{"compound": "Ga3AlP4", "space_group": "No. 215", "system": "Fe(i), ordered alloy", "method": "r2SCAN with HSE06 band edges", "remark": "a lower state may be missing; such peaks were too low in GaN", "vertical emission energy for radiative hole capture by the 0 state [eV]": 1.12}
{"compound": "antiferroelectric PbZrO3", "system": "Mn(Zr)", "method": "r2SCAN with HSE06 band edges", "remark": "such peaks were too low in GaN; this method missed its lab check on levels", "free-to-bound emission peak (radiative electron capture, initial q = 0) [eV]": 0.75}
{"compound": "MgZn7Se8", "space_group": "F-43m", "system": "P on Mg's site, an ordered alloy", "method": "r2SCAN with HSE06 band edges", "remark": "such peaks were too low in GaN", "vertical emission energy for radiative hole capture by the 0 state [eV]": 0.83}
{"compound": "zinc-blende ZnTe", "system": "Nb(Zn)", "method": "r2SCAN+rVV10 with HSE06 band edges", "remark": "such peaks were too low in GaN", "vertical emission energy for radiative hole capture by the 0 state [eV]": 1.17}
{"compound": "HfZrO4", "space_group": "No. 2", "system": "Ca(Zr), ordered alloy", "method": "r2SCAN with HSE06 band edges + a polaron self-interaction correction", "remark": "a charge may not be stable; such peaks were too low in GaN", "free-to-bound emission peak (radiative electron capture, initial q = -1) [eV]": 3.05}
{"compound": "WO3", "space_group": "No. 14", "system": "Ru(i)", "method": "r2SCAN with HSE06 band edges", "remark": "a lower state may be missing; an unsure finite-size correction; such peaks were too low in GaN", "vertical emission energy for radiative hole capture by the +4 state [eV]": 0.80}
{"compound": "Si2CN4", "space_group": "No. 41", "system": "La(Si)", "method": "r2SCAN with HSE06 band edges + a polaron self-interaction correction", "remark": "the carriers may be the host's own; such peaks were too low in GaN; this method missed its lab check on levels", "free-to-bound emission peak (radiative electron capture, initial q = 0) [eV]": 3.09}
{"compound": "MgAl2O4 spinel", "space_group": "No. 227", "system": "Ti(Mg)", "method": "r2SCAN with HSE06 band edges", "remark": "such peaks were too low in GaN; this method missed its lab check on levels", "vertical emission energy for radiative hole capture by the +1 state [eV]": 2.55}
{"compound": "MgZnO2", "space_group": "No. 26", "system": "Ir(Zn), ordered alloy", "method": "r2SCAN with HSE06 band edges", "remark": "such peaks were too low in GaN", "free-to-bound emission peak (radiative electron capture, initial q = +2) [eV]": 1.12}
{"compound": "zinc-blende ZnS", "system": "Cr(Zn)", "method": "r2SCAN with HSE06 band edges", "remark": "such peaks were too low in GaN; this method missed its lab check on levels", "free-to-bound emission peak (radiative electron capture, initial q = +1) [eV]": 1.76}
{"compound": "YAG (Y3Al5O12)", "space_group": "Ia-3d", "system": "Co on Y's site", "method": "r2SCAN with HSE06 band edges", "remark": "such peaks were too low in GaN; this method missed its lab check on levels", "free-to-bound emission peak (radiative electron capture, initial q = 0) [eV]": 3.12}
{"compound": "Ga7AlAs8", "space_group": "No. 216", "system": "Pb(Al), ordered alloy", "method": "r2SCAN with HSE06 band edges", "remark": "such peaks were too low in GaN; this method missed its lab check on levels", "vertical emission energy for radiative hole capture by the 0 state [eV]": 1.18}